{"compound": "InGaZnO4 (amorphous, low density, 4.75 g/cm³)", "system": "O atom (bonded to 2 Ga and 1 Zn; 3.13 Å from the defect) at an O vacancy (charge 0; the missing O was bonded to 2 In and 1 Ga; nearest metals Ga at 1.9 Å, In at 1.9 Å, In at 2.4 Å, Zn at 3.3 Å and Zn at 3.4 Å)", "method": "LAK on r²SCAN geometries", "remark": "such values missed their lab check; a learned potential made the glass; the structure isn't a minimum in HSE06", "¹⁷O QCC (C_Q) [MHz]": 5.27}